Simulation summary

Compound & Space group & Case & Method & Remark & Highest optical phonon frequency at Γ [1/cm] \\
\hline
Ca4Ru & Pm-3m & - & LDA & without LO-TO splitting & 221 \\
MoN2F4 & P-1 & - & vdW-DF2 & without LO-TO splitting & 2412 \\
In4P3Sb & R3m & - & r2SCAN & without LO-TO splitting & 323 \\
LaIrZn & P-6m2 & under uniaxial strain of +1.6% in the [1-100] direction & HSE06 & without LO-TO splitting & 221 \\
Li2Pb2PSb & R3m & - & AM05 & without LO-TO splitting & 265 \\
Nb5Pt & Cmmm & - & PBEsol & without LO-TO splitting & 245 \\
CsLuSTe & R3m & - & r2SCAN & without LO-TO splitting & 227 \\
TlVF6 & R-3m & - & PET-MAD-S 1.6 (machine-learned potential) & without LO-TO splitting & 656 \\
TiPtSSe3 & Pm & +1.5% biaxial strain in the (100) plane & optB88-vdW & without LO-TO splitting & 395 \\
InAl2P3 & I-4m2 & - & r2SCAN & without LO-TO splitting & 439 \\
BaB2SiTe6 & P1 & - & PET-MAD-S 1.6 (machine-learned potential) & without LO-TO splitting & 541 \\
In2GeTe & I-42d & +1.6% biaxial strain in the (001) plane & r2SCAN & without LO-TO splitting & 236 \\
Rh4GaAl3 & P4/mmm & - & PBEsol & without LO-TO splitting & 383 \\
Pb5Se4Te & R-3m & - & PET-MAD-S 1.6 (machine-learned potential) & without LO-TO splitting & 157 \\
MgCdZnS3 & P1 & - & MACE-MPA-0+D3(BJ) (machine-learned potential) & without LO-TO splitting & 351 \\
HfIr2Ga & I4/mmm & -0.8% (001) biaxial strain & HSE06 & without LO-TO splitting & 206 \\
Ga4TeSeS2 & R3m & - & PET-MAD-S 1.6+D3(BJ) (machine-learned potential) & without LO-TO splitting & 333 \\
α-CdSO4 & Pmn21 & at 8 GPa & PET-OMAD-S (machine-learned potential) & without LO-TO splitting & 1148 \\
NaMoCl6 & R-3 & under uniaxial strain of +1% in the [0001] direction & PET-OMat-S (machine-learned potential) & without LO-TO splitting & 344 \\
NaLiTe & Pnma & - & PBEsol & without LO-TO splitting & 329 \\
SrZrSi2O7 & Cmcm & - & PBEsol & without LO-TO splitting & 1188 \\
Si7Ge9 & P3m1 & - & Tersoff (force field) & without LO-TO splitting & 503 \\
Co4Al3Sn & P4/mmm & lattice parameters set to Co4Al3Ge values & MACE-MPA-0 (machine-learned potential) & without LO-TO splitting & 439 \\
BaPtWO6 & P312 & - & HSE06 & without LO-TO splitting & 788 \\